crystal & system & theory & remark & isotropic ⁸⁹Y hyperfine coupling a [MHz] & axial ⁸⁹Y hyperfine coupling b (A∥ = a + 2b) [MHz] \\
\hline
cubic yttrium(III) oxide & Ca–vacancy defect pair (Ca_Y–Vac_O), charge 0, spin 1/2, on the Y site with 6 O at a mean 2.28 Å, about C1 symmetry, nucleus: Y with 5 O at 2.22 to 2.30 Å, with the most spin & PBEsol on HSE06 geometries & the isotropic part lacks core polarization & -70.3 & -6.14 \\